Crystal, Symmetry, Case, Theory, Remark, net spin moment [Bohr magnetons per atom]
CdCoF₅ (cadmium cobalt fluoride), Immm, +2.4% shear strain between [010] and [001], vdW-DF-cx, -, 0.50
Fe2PtB2, P4/mbm, -, PBEsol, -, 0.76
HgMnCl₆ (mercury manganese chloride), C2/m, -, LDA, -, 0.37
Cs₂KTiF₆ (cesium potassium titanium fluoride), Fm3̄m, -2.25% biaxial strain in the (111) plane, MS-PBEl, -, 0.10
Cr₄Al₃ intermetallic, I4/mmm, -, LDA, doubtful, 0.14
chromium disulfide, C2/m, on the lattice of TiS2, r²SCAN+rVV10, -, 0.70
Pt₂MoS₄Te₂, C2/m, -, TASK, -, 0.22
Rh21CoPt2, Immm, -, PBEsol, -, 0.11